DFT results

* C6H3ClN2O4 (P212121, #19): r²SCAN+rVV10 calculated direct band gap 2.50 eV